* bixbyite In2O3 [Ia-3], Ga on In's site, charge +1, spin 1/2, on the In site with 6 O at a mean 2.18 Å, about C1 symmetry, nucleus: In with 6 O at 2.11 to 2.34 Å, 2.34 Å from the atom with the most spin: DD-PBE0 on HSE06 geometries (remark: the isotropic part lacks core polarization) ¹¹⁵In isotropic hyperfine constant -37.2 MHz, ¹¹⁵In dipolar hyperfine coupling T (A∥ = A_iso + 2T) -1.99 MHz
* monoclinic IGZO [P2/m, #10], complex of H in an interstitial position and an In monovacancy, Ga and Zn ordered in rows, charge -1, spin 1/2, on the In site with 6 O at a mean 2.19 Å, about Cs symmetry, nucleus: In with 6 O at 2.10 to 2.27 Å, 2.23 Å from the atom with the most spin, mean of 2 alike: r2SCAN on HSE06 geometries (remark: the isotropic part lacks core polarization) ¹¹⁵In isotropic hyperfine constant -79.2 MHz, ¹¹⁵In dipolar hyperfine coupling T (A∥ = A_iso + 2T) -2.38 MHz
* diamond cubic silicon [Fd3̄m, #227], complex of a substitutional In dopant and a substitutional B dopant, charge -1, spin 1/2, about C3v symmetry, nucleus: In with 1 B at 2.46 Å and 3 Si at 2.56 Å, part of the defect, 2.46 Å from the atom with the most spin: r2SCAN on HSE06 geometries (remark: the isotropic part lacks core polarization; in a test radical the isotropic part was over 25% off the all-electron value) ¹¹⁵In isotropic hyperfine constant -82.2 MHz, ¹¹⁵In dipolar hyperfine coupling T (A∥ = A_iso + 2T) 76.7 MHz